monoclinic HfO2 (P21/c), S on O's site next to interstitial Cu, charge 0, spin 1/2, on the O site with 3 Hf at a mean 2.08 Å, about C1 symmetry, nucleus: Hf with 7 O at 2.08 to 2.25 Å and 1 Cu at 2.84 Å, 2.84 Å from the atom with the most spin
functional: HSE06
remark: hardly checked against measurements for such a metal; this charge is never the stable one; the orbital term is left out, and may be large; the isotropic part lacks core polarization
¹⁷⁷Hf A-tensor eigenvalue of smallest magnitude: -1.60 MHz
¹⁷⁷Hf principal hyperfine coupling constant (middle by magnitude): -8.77 MHz
hafnium-177 hyperfine interaction tensor eigenvalue farthest from zero: -11.0 MHz